Simulation summary

HSE06 run on an O vacancy with added 2 H near the interface of amorphous Al2O3 on bixbyite In2O3(001), 2.4 Å into the bixbyite In2O3 from interface 1 (remark: one site in one model; shallow levels aren't counted; the passivant doesn't stay bonded at the defect; a nearby site is lower; a lower state of another sort isn't counted; its depth differs with its charge) finished: thermodynamically stable charge state q at EF = Ev of bixbyite In2O3 = 4 e, stable charge state with the Fermi level at the conduction band minimum of bixbyite In2O3 = 2 e